DFT results

We ran rev-vdW-DF2 on the reaction cyclo[CH(O)CH2CH2CHCHCH]* → chd* + O* on Rh(111) (chd: 1,3-cyclohexadiene) (remark: this method missed its lab check) and found that its E$_a$ from the adsorbed reactant is 0.70 eV.
We ran rev-vdW-DF2 on CH$_3$CN* → CH$_2$CN* + H* on Mo(110) (remark: this method missed its lab check) and found that its E$_a$ from the adsorbed reactant is 0.92 eV and its E$_{TS}$ relative to the gas-phase reactant is -2.30 eV.
We ran r²SCAN+rVV10//rev-vdW-DF2 on SiF$_3$I* → SiF$_3$* + I* on the Si-terminated (10-11) surface of hexagonal MoSi$_2$ (remark: the same calculation in rev-vdW-DF2 missed its lab check) and found that its E$_a$ from the adsorbed reactant is 0.42 eV and its E$_{TS}$ relative to the gas-phase reactant is 0.04 eV.
We ran optB88-vdW//rev-vdW-DF2 on the reaction Ir(hfac)(CO)* → Ir(CO)* + hfac* on Ir(111) (hfac: hexafluoroacetylacetonate) (remark: the same calculation in rev-vdW-DF2 missed its lab check; DFT didn't follow the whole path) and found that its E$_a$ from the adsorbed reactant is 0.74 eV.
We ran r²SCAN+rVV10//rev-vdW-DF2 on the reaction CH3CHC* → CH2CHC* + H* on Si-terminated IrSi(011) (axes b < a < c) (remark: the same calculation in rev-vdW-DF2 missed its lab check) and found that its E$_a$ from the adsorbed reactant is 1.03 eV.
We ran rev-vdW-DF2 on *CHCCH → *CHC + *CH on the Si-terminated (10-12) facet of TaSi$_2$ (remark: this method missed its lab check; the surface itself rearranges) and found that its E$_a$ from the adsorbed reactant is 1.17 eV.
We ran rev-vdW-DF2 on breakdown of Ti(NH$_2$)(HF)F$_3$ already adsorbed on N/Ti-terminated TiN(100) into Ti(NH$_2$)F$_3$* and HF* (remark: this method missed its lab check; freeing the products takes more than this barrier; a reactant or product has no intact minimum) and found that its E$_a$ from the adsorbed reactant is 0.17 eV.
When SiHCl$_3$* dissociation to SiHCl$_2$* and Cl* on the Ni/Si-terminated NiSi(111) surface with 2.6 preadsorbed Si atoms per nm² (supercell area of 1.16 nm²) is calculated with RPBE//rev-vdW-DF2 (remark: the reactant is unbound in this method, so this means little), the E$_a$ from the adsorbed reactant is 1.42 eV.
We ran RPBE//rev-vdW-DF2 on AlHF$_2$_ads → AlHF_ads + F_ads on aluminum-terminated Al$_3$Ti(110) and found that its E$_a$ from the adsorbed reactant is 0.58 eV and its E$_{TS}$ relative to the gas-phase reactant is -0.75 eV.
We ran rev-vdW-DF2 on the reaction CCCCC* → CCCC* + C* on Al-terminated γ-TiAl(110) (remark: this method missed its lab check; the saddle has no imaginary mode on a rigid slab) and found that its E$_a$ from the adsorbed reactant is 1.77 eV.
When CH$_3$F* → CH$_3$* + F* on the N-terminated ε-TaN(10-11) surface is calculated with r²SCAN+rVV10//rev-vdW-DF2 (remark: the same calculation in rev-vdW-DF2 missed its lab check; a structure isn't fully relaxed), the E$_a$ from the adsorbed reactant is 0.36 eV and the E$_{TS}$ relative to the gas-phase reactant is -0.64 eV.
When the reaction NiI* → Ni* + I* on Al/Ni-terminated NiAl(110) is calculated with r²SCAN+rVV10//rev-vdW-DF2 (remark: the same calculation in rev-vdW-DF2 missed its lab check), the E$_a$ from the adsorbed reactant is 0.47 eV.
We ran rev-vdW-DF2 on CH$_3$N* → CH$_3$* + N* on Ru(0001) (remark: this method missed its lab check) and found that its E$_a$ from the adsorbed reactant is 1.47 eV.
When the reaction Hdmap* → dmap* + H* on Ni-terminated δ-Ni2Si(100) (axes b < a < c) (Hdmap: 1-dimethylamino-2-propanol, dmap: 1-dimethylamino-2-propoxide) is calculated with r²SCAN+rVV10//rev-vdW-DF2 (remark: the same calculation in rev-vdW-DF2 missed its lab check), the E$_a$ from the adsorbed reactant is 0.96 eV and the E$_{TS}$ relative to the gas-phase reactant is -1.16 eV.
We ran optB88-vdW//rev-vdW-DF2 on the reaction SiH3SiHSiH3* → SiH3SiH* + SiH3* on Si-terminated NiSi2(111) (remark: the same calculation in rev-vdW-DF2 missed its lab check) and found that its E$_a$ from the adsorbed reactant is 0.62 eV.
We ran RPBE//rev-vdW-DF2 on the reaction Al(acac)I* → Al(acac)* + I* on Al-terminated θ-CuAl2(001) (acac: acetylacetonate) (remark: the surface itself rearranges; the top lies below the separated reactants or products) and found that its E$_a$ from the adsorbed reactant is 0.68 eV.